DFT results

| formula | symmetry | system | functional | remark | result |
|---|---|---|---|---|---|
| AlAs | - | aluminum-site carbon (C_{Al}), charge state +1 | PBEsol (partly with r2SCAN force constants) + T-matrix | not checked against measurements; the defect's scattering is probably a little low; a charged defect's resonance can depend on the cell's size | lowest phonon scattering resonance frequency (sharp or broad) from phase-shift analysis 4.2 THz |
| cubic Mo | Im-3m | pair of substitutional manganese (replacing molybdenum) and interstitial carbon atoms, supercell of 108 sites, pair distance 1.85 Å, 4 shared host neighbours, C with 5 neighbouring Mo | r2SCAN meta-GGA | - | excess relaxation volume of the pair over the two separated defects combined -2.7 Å3; maximum displacement d_max of the host atoms 0.32 Å; Bader charge on Mn 0.29 e; nearest Mn–Mo separation 2.59 Å; displacement of Mn from the ideal lattice site 0.39 Å; Bader charge on C -1.48 e |
| fcc copper Σ9 (114)[1-10] symmetric tilt grain boundary | - | stretched perpendicular to the GB plane at 0 K, in-plane lattice parameters fixed, bicrystal of 54 sites, 2.5 Å minimum width, GBs 12 Å apart, energy cutoff of 450 eV, strain measured from the undoped bicrystal length, tension taken as positive | DFT (PBEsol) | a lower structure of the boundary may exist; the cell's two boundaries interact; not fully relaxed; a rearranged structure's, as it has already given way in part | σ_nn(ε = 18%) 11.9 GPa |
| bare WC(0001), ending in W | - | ordered monolayer of the carboxylic acid C13H26O2 (R-COOH → RCOO* + ½ H2, R = dodecyl), 3.9 molecules per nm², 2 per cell | r2SCAN+rVV10 on rev-vdW-DF2 geometries | not checked against measurements | Φ_bare 5.15 eV |
| lone Ga adatom on the bare (001) facet of tetragonal W2N (isotypic with β-Mo2N) | - | - | r2SCAN+rVV10 | this method missed its lab check on barriers; the slab's magnetism may be an artefact; the surface is metastable, as it has a lower form | ΔE_hop, easy direction 1.011 eV |
| wurtzite GaN | P63mc | Be on Ga's site next to Ca on Ga's site, charge -1, spin 1/2, about C1 symmetry, nucleus: Be with 4 N at 1.79 to 1.81 Å, part of the defect, 1.8 Å from the atom with the most spin | PBEsol on HSE06 geometries | - | ⁹Be Fermi contact parameter 3.22 MHz; axial component b of the beryllium-9 hyperfine tensor (A∥ = A_iso + 2b) -0.68 MHz; quadrupole interaction constant eQV_zz/h for ⁹Be 0.28 MHz; N↑ − N↓ in the atom's Voronoi cell -0.002 electrons |
| Si–O bond cleavage in Si(OH)2F-OSi(OH)3 (a cluster model of SiO2) by HF in aqueous solution | - | with 4 extra explicit water molecules and 1 M etchant, via an associative route | ωB97M-V/SMD//B3LYP-D4 | this method missed its lab check | ΔE_elec of the product complex vs. separated reactants -70.1 kJ mol⁻¹ |
| polar Pca2₁ phase of ZrO2 with 3.12 cat.% Be and compensating vacancies on 1.56% of O sites | - | (001) film, -2% biaxial strain, Zr31BeO63 SQS cell, homogeneous polarization switching with polar and spacer layers interchanged | HSE06 on r2SCAN+rVV10 geometries | - | theoretical band gap E_g (at the transition state) 5.52 eV |
| reaction NiCp2* → Ni(Cp)* + (Cp)* on Ni/Si-terminated NiSi(111) precovered with 2.6 H per nm² | - | surface cell area 1.54 nm² | rev-vdW-DF2 | this method missed its lab check on clean surfaces' barriers; DFT didn't follow the whole path; the clean surface's value is doubtful | transition-state energy relative to that on the clean surface, both referenced to the gas phase 0.56 eV |
| HfO4Zr | Pc | fluorine-lanthanum pair (F_{O}–La_{Hf}), polar orthorhombic phase, Hf and Zr in alternate (001) planes, charge -1, spin 1/2, on the O site with 1 Hf and 2 Zr at a mean 2.11 Å, about C1 symmetry, nucleus: O with 2 Zr at 2.14 to 2.15 Å and 2 Hf at 2.14 to 2.19 Å, 2.15 Å from the atom with the most spin | HSE06 hybrid DFT | - | principal component of A(¹⁷O) with the smallest absolute value 3.05 MHz; intermediate-magnitude principal value of the ¹⁷O hyperfine tensor 4.56 MHz; largest-magnitude principal value of the ¹⁷O hyperfine tensor -17.5 MHz; core-polarization contribution to the ¹⁷O isotropic hyperfine coupling constant 4.08 MHz |
| cubic Rh | Fm-3m | C-F pair, with C interstitial and F substituting off-center for Rh,, 108-site cell, pair separation 2.52 Å, no common host neighbours, C with 5 and F with 4 Rh neighbours | r2SCAN meta-GGA | - | displacement of F from the ideal lattice site 0.62 Å |
| the aqueous cleavage of the Si-Si bond of SiF3-SiH2PH2 (a cluster model of phosphorus-doped silicon) by water | - | 3 further explicit waters, in pure water, associative path | ωB97M-V/SMD//B3LYP-D4 | this method missed its lab check | E_el(reactant complex) − E_el(separated reactants) -26.5 kJ mol⁻¹; ΔE_elec of TS1 (Si–O formation, H transfer) vs. separated reactants 5.2 kJ mol⁻¹; E_elec rel. to isolated reactants (INT, adduct) -41.0 kJ mol⁻¹; relative electronic energy of TS2 (Si-Si breaking and H transfer) vs. separated reactants 46.4 kJ mol⁻¹; ΔE_elec of the product complex vs. separated reactants -124.4 kJ mol⁻¹ |